Calculated properties

Calculations on thermal atomic layer deposition of CoSi2 from Co2(CO)8 followed by SiH3CH3 on the Si-terminated CoSi2(111) surface (doses: 10 Pa for 2 s then 100 Pa for 10 s, with 5 s purges) with a mean-field microkinetic model on r2SCAN+rVV10//rev-vdW-DF2 (worse than guessing on published processes) (remark: this model missed its lab check; growth from the precursor alone may be false; the model has no sink for the precursor's carbon, so any that stays limits growth; saturation is unsure, as dense layers rebuild the surface; unlimited, CVD-like growth from an endless supply of gas, off the film's composition, with solid C favoured) yield a net Co growth per cycle (200 °C) of 0.17 atoms/nm², a net Co growth per cycle (300 °C) of 37 atoms/nm², a net Si growth per cycle (300 °C) of 0.56 atoms/nm², a net Co growth per cycle (400 °C) of 270 atoms/nm² and a net Si growth per cycle (400 °C) of 21 atoms/nm². Calculations on Co growth on Co(0001) by thermal ALD with Co(tmeda)Cl2 and HCHO pulses, in that order (doses: 10 Pa for 2 s then 100 Pa for 10 s, with 5 s purges, tmeda: tetramethylethylenediamine) with a mean-field microkinetic model on r2SCAN+rVV10//rev-vdW-DF2 (worse than guessing on published processes) (remark: this model missed its lab check; the model has no sink for the precursor's carbon, so any that stays limits growth; saturation is unsure, as dense layers rebuild the surface; no growth of Co, with solid C favoured; that may be false, as this functional puts deposition too far uphill) yield a net Co growth per cycle (100 °C) of 0.00 atoms/nm², a net Co growth per cycle (200 °C) of 0.0058 atoms/nm² and a net Co growth per cycle (400 °C) of 0.060 atoms/nm². With a mean-field microkinetic model on r2SCAN+rVV10//rev-vdW-DF2 (worse than guessing on published processes), we obtain for thermal ALD of CoSi on Co/Si-terminated CoSi(100) from CoCp2, then SiCl4, then H2 (doses: 10 Pa for 2 s then 100 Pa for 10 s then 100 Pa for 10 s, with 5 s purges) (remark: this model missed its lab check; growth from the precursor alone may be false; the model has no sink for the precursor's carbon, so any that stays limits growth; the slab's lower magnetic state isn't used; no growth of CoSi; that may be false, as this functional puts deposition too far uphill; not yet steady) a net Co growth per cycle (200 °C) of 0.00 atoms/nm² and a net Si growth per cycle (200 °C) of 0.00 atoms/nm².